Simulation summary

When breakdown of Al(C2H5)F already adsorbed on Al/Ni-terminated NiAl(110) into AlF* and C2H5* is calculated with harmonic transition-state theory on r2SCAN+rVV10//rev-vdW-DF2 (remark: the same calculation in rev-vdW-DF2 missed its lab check on barriers; the saddle has no imaginary mode on a rigid slab), the log10 of the forward rate constant in s⁻¹ (200 °C) is 3.6, the log10 of the forward rate constant in s⁻¹ (300 °C) is 5.1, the log10 of the forward rate constant in s⁻¹ (400 °C) is 6.2 and the log10 of the backward rate constant in s⁻¹ (300 °C, per site at unit coverages) is 12.0.
When an H-occupied O vacancy in amorphous In-Zn oxide with In:Zn = 5:1 is calculated with r2SCAN meta-GGA (remark: a learned potential made the glass; not checked against measurements), the standard deviation over sites of the reaction energy per H of filling the vacancy from H2 gas (charge +2 when empty and +1 when filled, Fermi level at the conduction band minimum) is 0.51 eV and the standard deviation over sites of the reaction energy per H of filling the vacancy from H2 gas (charge 0 when empty and +1 when filled, Fermi level at the conduction band minimum) is 0.58 eV.